DFT results

* Mo (Im$\bar{3}$m), Rh dissolved: r2SCAN (remark: this method missed its lab check on differences between solutes) equilibrium vacancy-mechanism diffusion activation energy Q, measured from its lowest-energy site 3.88 eV
* Al(C$_{2}$H$_{5}$)$_{2}$Cl on the mixed aluminum/cobalt-terminated CoAl (110) surface: rev-vdW-DF2 ZPE change on adsorption -0.04 eV, total net Bader charge summed over the adsorbate atoms -0.02 e, change in work function due to adsorption of one adsorbate per 0.91 nm² -0.18 eV, highest-frequency harmonic mode of the adsorbate 2980 cm-1